Calculations on orthorhombic MgSiN2(100) grown on cubic Ag2O(110) with r2SCAN+rVV10 yield an ideal work of separation of 2.01 J m-2, a shortest interfacial contact distance of 1.72 Å and an interface dipole barrier of 1.18 eV.

With r2SCAN+rVV10, we obtain for P6/mmm SrAg5(11-21) on R-3c Ti2O3(01-12) an ideal work of separation of 1.25 J m-2, a shortest interfacial contact distance of 2.51 Å and a contact potential Vc of 0.654 eV.

With r2SCAN+rVV10, we obtain for Fm-3m Au(111) on I4/mmm Tb2O2Te(103) (remark: this method failed a lab check: work of separation) an ideal work of separation of 1.19 J m-2.

With r2SCAN+rVV10, we obtain for P63/mmc Dy(10-10) on P-4m2 Si3Ge(110) [diamond structure (100)] (remark: this method failed a lab check: work of separation) an ideal work of separation of 2.87 J m-2.